DFT results

Within PBEsol+D3, As4SOSe4 in Cm (remark: doubtful: it includes the strain energy of another functional's geometry) is found to have a mixing energy relative to As$_2$SSe$_2$ and As$_2$OSe$_2$ in the C2/m structure of 24.27 meV per atom.